{"formula": "CaNiIn6", "sg": "P4/mmm", "xc": "DFT-r2SCAN", "states at the Fermi level per eV per atom of its element (Ca 3d)": 0.23, "states at the Fermi level per eV per atom of its element (Ni 3d)": 0.29, "states at the Fermi level per eV per atom of its element (In 5s)": 0.048, "states at the Fermi level per eV per atom of its element (In 5p)": 0.27}
{"formula": "Mn1 Se5 Ta2", "sg": "Cmcm, No. 63", "xc": "r2SCAN+rVV10", "states at the Fermi level per eV per atom of its element (Mn 3d)": 0.24, "states at the Fermi level per eV per atom of its element (Ta 5d)": 0.61, "states at the Fermi level per eV per atom of its element (Se 4p)": 0.11}
{"formula": "Cu4 In2 Ti1 Zn1", "sg": "P4/mmm, No. 123", "xc": "DFT-r2SCAN", "states at the Fermi level per eV per atom of its element (Ti 3d)": 1.15, "states at the Fermi level per eV per atom of its element (Cu 3d)": 0.079, "states at the Fermi level per eV per atom of its element (Zn 3d)": 0.005, "states at the Fermi level per eV per atom of its element (In 5s)": 0.026, "states at the Fermi level per eV per atom of its element (In 5p)": 0.21}
{"formula": "Au1 S2 Ta1", "sg": "P-6m2, No. 187", "xc": "DFT-r2SCAN", "states at the Fermi level per eV per atom of its element (Au 5d)": 0.018, "states at the Fermi level per eV per atom of its element (Ta 5d)": 0.21, "states at the Fermi level per eV per atom of its element (S 3p)": 0.027}
{"formula": "Au1 Ga3 Ni4", "sg": "P4/mmm, No. 123", "xc": "DFT-r2SCAN", "states at the Fermi level per eV per atom of its element (Ni 3d)": 0.70, "states at the Fermi level per eV per atom of its element (Au 5d)": 0.16, "states at the Fermi level per eV per atom of its element (Ga 4s)": 0.037, "states at the Fermi level per eV per atom of its element (Ga 4p)": 0.31}
{"formula": "Bi3 Cu1 Ti5", "sg": "P63/mcm, No. 193", "xc": "DFT-r2SCAN", "states at the Fermi level per eV per atom of its element (Ti 3d)": 0.84, "states at the Fermi level per eV per atom of its element (Cu 3d)": 0.15, "states at the Fermi level per eV per atom of its element (Bi 6s)": 0.007, "states at the Fermi level per eV per atom of its element (Bi 6p)": 0.056}
{"formula": "Ge1 Rh4 Sn3", "sg": "Pm, No. 6", "xc": "DFT-r2SCAN", "states at the Fermi level per eV per atom of its element (Rh 4d)": 0.38, "states at the Fermi level per eV per atom of its element (Sn 5s)": 0.053, "states at the Fermi level per eV per atom of its element (Sn 5p)": 0.30, "states at the Fermi level per eV per atom of its element (Ge 4s)": 0.049, "states at the Fermi level per eV per atom of its element (Ge 4p)": 0.29}
{"formula": "Co3GaSn5", "sg": "C2/m", "xc": "DFT-r2SCAN", "states at the Fermi level per eV per atom of its element (Co 3d)": 0.28, "states at the Fermi level per eV per atom of its element (Ga 4s)": 0.027, "states at the Fermi level per eV per atom of its element (Ga 4p)": 0.20, "states at the Fermi level per eV per atom of its element (Sn 5s)": 0.021, "states at the Fermi level per eV per atom of its element (Sn 5p)": 0.16}
{"formula": "Co1 Ir2", "sg": "Cm, No. 8", "xc": "DFT-r2SCAN", "states at the Fermi level per eV per atom of its element (Co 3d)": 0.96, "states at the Fermi level per eV per atom of its element (Ir 5d)": 0.68}
{"formula": "YCr2Mn10", "sg": "Cmcm", "xc": "DFT-r2SCAN", "states at the Fermi level per eV per atom of its element (Y 4d)": 0.60, "states at the Fermi level per eV per atom of its element (Cr 3d)": 0.48, "states at the Fermi level per eV per atom of its element (Mn 3d)": 0.45}
{"formula": "Au5 Cu4 Pd2", "sg": "P-1, No. 2", "xc": "DFT-r2SCAN", "states at the Fermi level per eV per atom of its element (Pd 4d)": 0.29, "states at the Fermi level per eV per atom of its element (Cu 3d)": 0.10, "states at the Fermi level per eV per atom of its element (Au 5d)": 0.081}
{"formula": "Al2 Co1 La8", "sg": "C2/m, No. 12", "xc": "DFT-r2SCAN", "states at the Fermi level per eV per atom of its element (La 5d)": 0.89, "states at the Fermi level per eV per atom of its element (La 4f)": 0.12, "states at the Fermi level per eV per atom of its element (Co 3d)": 0.53, "states at the Fermi level per eV per atom of its element (Al 3p)": 0.27}